formula  case  theory  change in cation energy upon geometry optimization from the neutral structure [eV]  negative-ion energy change on relaxing from the neutral's geometry [eV]
gaseous WCl5(NMe3)  name: pentachloro(trimethylamine)tungsten  ωB97M-V//ωB97X-D3(BJ)  -0.20  -0.32
gaseous Rh(iPr-amd)(C2H4)  name: (N,N'-diisopropylacetamidinato)(ethylene)rhodium  ωB97M-V//ωB97X-D3(BJ)  -0.34  -0.73